| Crystal | Case | Theory | Mo displacement from the ideal lattice site [Å] |
|---|---|---|---|
| Si | substitutional molybdenum impurity (MoSi), -1 charge state with 1 unpaired e⁻ | DFT-r2SCAN | 0.00 |